Calculated properties

Pentakis(dimethylamido)tantalum adsorbed on a full inhibitor layer of bis(dimethylamino)dimethylsilane (bound by SiMe2(NMe2)2 + H* → SiC4H12N* + C2H7N; 0.7 per nm²) on methylated amorphous SiO2 with 2.8 Si-CH3/nm² and 1.4 OH/nm² (model of SiOCH) (simulation cell cross-section 1.45 nm²) was studied in transition-state theory on r2SCAN+rVV10 (remark: not checked against measurements; one patch of a glass that a learned potential made; the slab may have a lower form; with estimated vibrations), where its log10 of the first-order rate constant for molecular desorption in s⁻¹ at 150 °C equals 12.1.